Computed values

formula  space group  system  method  result  measured
C28H28N4O2S2  P-1  -  r2SCAN+rVV10  second-order elastic constant C44 12.1 GPa; second-order elastic constant C55 2.7 GPa; second-order elastic constant C66 5.1 GPa; second-order elastic constant C14 2.4 GPa; second-order elastic constant C15 -0.3 GPa; second-order elastic constant C16 0.1 GPa  -
Ni2Si  P-62m  -  HSE06 hybrid DFT  computed band gap 0.00 eV  Ni2Si (Pnma): band gap = 0 eV (metallic, no gap)
La2 Pt3 Sn1  P63/mmc  119Sn nuclear gamma resonance (NGR) spectrum  r2SCAN meta-GGA  tin isomer shift referenced to SnO2 or CaSnO3 1.74 mm/s; Sn Mössbauer ΔE_Q -0.84 mm/s; principal EFG component V_zz at the Sn site 10.1 ×10²¹ V/m²; asymmetry parameter η of the Sn EFG tensor 0.00  -
As3 Ca2 Pt7 Sc1  I-4m2  -  r2SCAN meta-GGA  interband contribution to ε_2 at 0.5 eV 29; interband contribution to ε_2 at 0.75 eV 27; interband contribution to ε_2 at 1 eV 37; interband contribution to ε_2 at 1.25 eV 37; interband contribution to ε_2 at 1.5 eV 30; interband contribution to ε_2 at 2 eV 21  -